First-principles data

InGaZnO₄ in a low-density amorphous state at 5.24 g/cm³, O vacancy holding one H (charge 0; as H on metal; the missing O was bonded to 2 In and 2 Zn; nearest metals Zn at 1.8 Å, Zn at 2.0 Å, Ga at 3.3 Å, In at 3.3 Å and In at 3.4 Å); r2SCAN meta-GGA (remark: not checked against measurements; a learned potential made the glass; it may ionize in a larger cell; this form is never the stable one in HSE06); standard deviation σ of the entire In, Ga and H hyperfine pattern in ESR 533.3 mT; square root of the second central moment of the full EPR spectrum due to In, Ga and H hyperfine interactions without the nucleus contributing most 23.6 mT; unpaired-spin participation ratio relative to the cell size (about 170 atoms) 0.033
In-Ga-Zn oxide (amorphous, 5:1:6 metal atomic ratio), O vacancy holding one H (charge 0; as H on metal; the missing O was bonded to 1 In, 1 Ga and 1 Zn; nearest metals Zn at 1.7 Å, Ga at 1.8 Å, In at 2.3 Å, Zn at 3.4 Å and Zn at 3.5 Å); LAK on r²SCAN geometries (remark: not checked against measurements; a learned potential made the glass; it may ionize in a larger cell; this form is never the stable one in HSE06); standard deviation σ of the entire In, Ga and H hyperfine pattern in ESR 73.8 mT; square root of the second central moment of the full EPR spectrum due to In, Ga and H hyperfine interactions without the nucleus contributing most 11.7 mT; unpaired-spin participation ratio relative to the cell size (about 160 atoms) 0.043
In-Ga-Zn oxide (amorphous, 4:2:3 metal atomic ratio), O vacancy holding one H (charge 0; as H on metal; the missing O was bonded to 2 In and 1 Zn; nearest metals Zn at 1.9 Å, In at 1.9 Å, In at 2.9 Å, In at 2.9 Å and Ga at 3.2 Å); HSE06 on r²SCAN geometries (remark: not checked against measurements; a learned potential made the glass; this form is never the stable one in HSE06); standard deviation σ of the entire In, Ga and H hyperfine pattern in ESR 308.9 mT; square root of the second central moment of the full EPR spectrum due to In, Ga and H hyperfine interactions without the nucleus contributing most 11.5 mT; unpaired-spin participation ratio relative to the cell size (about 170 atoms) 0.043
In-Ga-Zn oxide (amorphous, 2:3:1 metal atomic ratio), O vacancy holding one H (charge 0; with one electron trapped on metals); LAK on r²SCAN geometries (remark: not checked against measurements; a learned potential made the glass; such forms are almost never the stable ones; some sites may ionize in a larger cell; some sites aren't minima in HSE06; some sites have a separate and much higher structure than the next lower charge's); SD of the complete ESR hyperfine pattern from In, Ga and H (22-site average) 245.7 mT; rms width of the whole ESR spectrum from In, Ga and H hyperfine splittings (smallest of 22 sites) 65.7 mT; second-moment width √M_2 of the whole EPR spectrum from In, Ga and H hyperfine couplings (highest of 22 sites) 851.6 mT; site-to-site scatter (1σ, 22 sites) in the standard deviation of the entire EPR pattern arising from In, Ga and H hyperfine interactions 205.9 mT
In-Ga-Zn oxide (amorphous, 2:1:1 metal atomic ratio), O vacancy with one H 2.0 Å away (charge 0; as H on metal; the missing O was bonded to 1 In, 1 Ga and 1 Zn; the metals nearest to the vacant site are Ga at 1.7 Å, In at 2.3 Å, Zn at 2.6 Å, Zn at 2.9 Å and Ga at 3.4 Å); LAK on r²SCAN geometries (remark: not checked against measurements; a learned potential made the glass; this form is never the stable one in HSE06); standard deviation σ of the entire In, Ga and H hyperfine pattern in ESR 107.0 mT; square root of the second central moment of the full EPR spectrum due to In, Ga and H hyperfine interactions without the nucleus contributing most 10.3 mT; unpaired-spin participation ratio relative to the cell size (about 170 atoms) 0.030